| Formula | Space group | Case | Method | Energy of CO on one atom less that at its best other site, in the RPA [eV] |
|---|---|---|---|---|
| RuRh | P-6m2 | (0001) surface | the study of adsorption in the RPA (on RPBE's orbitals and structures) | -0.25 |
| LaNiRuGe2(001) surface | I-4m2 | - | the study of adsorption in the RPA (on RPBE's orbitals and structures) | -0.14 |